Task: estimate the r2SCAN meta-GGA result for a Zn atom (bonded to 4 O; 3.95 Å from the defect) at interstitial H (charge -1; as a hydroxyl; nearest metals Zn at 2.2 Å, Zn at 2.4 Å, In at 2.8 Å, Ga at 2.9 Å and Zn at 3.1 Å) in InGaZnO₄ in the amorphous phase (remark: such values missed their lab check; a learned potential made the glass; metals trap two of the electrons, and in HSE06 such forms are almost never as stable as charge +1; includes a lasting rearrangement of the glass).
Answer: nuclear quadrupole coupling constant C_Q of ⁶⁷Zn 30.9 MHz and electric field gradient asymmetry parameter 0.52